First-principles data

| Formula | System | Functional | Remark | Result |
|---|---|---|---|---|
| F at the Σ5(001) twist GB in fcc Rh | 1.38 solute atoms/nm² | r²SCAN | this method missed its lab check | energy change on moving the solute from its most stable bulk Rh site to the most stable segregation site (negative if bound) -1.37 eV |
| [CrCl2(OH)(H2O)3] species in an aqueous medium | octahedral, S = 3/2 | B3LYP-D4/C-PCM with no outer waters | - | bond distance d(O–H) for the H with the most positive atomic charge 0.973 Å; zero-point vibrational energy (ZPVE) 238.0 kJ mol⁻¹; CN_Cr 6 |